With DFT-r2SCAN, we obtain for the aluminum molybdenum fluoride AlMoF6 [R-3] a rigidity modulus of 36 GPa and an elastic modulus (E) of 78 GPa.
Calculations on VSiC2 [R-3m] with DFT-r2SCAN yield a rigidity modulus of 212 GPa and an elastic modulus (E) of 506 GPa.